[r2SCAN+rVV10] Y10CoAl3 in P63/mmc (remark: the magnetic order is undecided): maximum on-site magnetic moment = 0.63 μ_B, saturation magnetic polarisation J_s = 0.04 T, magnitude of the spin polarisation P at the Fermi energy = 13 %, energetic preference for ferromagnetism over the lowest-lying alternative ordering = 4 meV per magnetic atom
[r2SCAN] Ni3MnSc2 in P63/mmc: formation energy per atom = -0.43 eV per atom
[r2SCAN+rVV10] Hg2CuBSe4 in I-42m: average volume per atom = 22.3 Å3/atom
[r2SCANh] ZnMg3S4 in P-43m: formation energy per atom = -1.50 eV per atom